Computed values

Within DFT (r2SCAN), β-NaFeO2-type ZnGeN2(0 1 0) is found to have a depth of the conduction band minimum below the vacuum level in semilocal DFT of 4.03 eV and a VBM depth below vacuum (semi-local functional) of 6.29 eV. Within vdW-DF3-opt2, TaTeS (P2/m) is found to have a net spin moment of 0.00 Bohr magnetons per atom. cubic Ce3SiI3 (I4132) was studied in DFT (r2SCAN), where its mass per unit volume equals 5.50 g cm⁻³, its energy above the lowest-energy combination of other phases equals -37 meV/atom, its E_coh equals 4.26 eV per atom and its DOS at the Fermi level equals 0.60 per eV per atom. monoclinic Ru5Ir7 (Cm) was studied in DFT (r2SCAN), where its cell volume per atom equals 13.9 Å3/atom.